First-principles data

When LGSe (LiGaSe<sub>2</sub>) (Pccm) (Pccm chemical order, 50% hetero-pairs) is calculated with rev-vdW-DF2, the energy relative to the ordered Ibam structure is 23.57 meV per atom.